First-principles data

With PBEsol, we obtain for BaPbZr2O6 (space group Imm2) an average ε∞ of 5.519 and an isotropically averaged refractive index n(λ → ∞) of 2.349.
Calculations on RbO2Cl (space group No. 63) (-1% isotropic strain within the (001) plane) with PBEsol yield an average ε∞ of 2.620 and an isotropically averaged refractive index n(λ → ∞) of 1.619.
With PBEsol, we obtain for Ag4TeS7 (space group P1) (remark: doubtful) an average ε∞ of 9.761 and an isotropically averaged refractive index n(λ → ∞) of 3.124.
Calculations on ordered Mg0.375Hg0.125Zn0.5Te (space group No. 156) with PBEsol (remark: doubtful) yield an average ε∞ of 8.191, a mean κ_lat (T = 300 K) of 2.623 W/mK, a lattice thermal conductivity perpendicular to the c axis at room temperature of 3.267 W/mK, a lattice thermal conductivity κL along c at room temperature of 1.335 W/mK, an isotopically pure lattice thermal conductivity κ_pure at room temperature, averaged over x, y and z of 2.674 W/mK and an isotropically averaged refractive index n(λ → ∞) of 2.862.
With PBEsol, we obtain for ordered Cs0.5Rb0.5KAuSb (space group No. 6) (ε_biax = -1.5% in the (001) plane, all other strains zero) (remark: doubtful) an average ε∞ of 7.819 and an isotropically averaged refractive index n(λ → ∞) of 2.796.
With r²SCAN+D4, we obtain for ZnIn3AsTe4 (space group P1) (remark: doubtful) an average ε∞ of 9.325 and an isotropically averaged refractive index n(λ → ∞) of 3.054.
With PBEsol, we obtain for NaKCs2OI2 (space group No. 71) (+2.4% isotropic strain within the (001) plane) an average ε∞ of 3.219 and an isotropically averaged refractive index n(λ → ∞) of 1.794.
Calculations on ordered Cs0.5K1.5AuSb (space group No. 6) with r²SCAN+D4 (remark: doubtful) yield an average ε∞ of 6.740 and an isotropically averaged refractive index n(λ → ∞) of 2.596.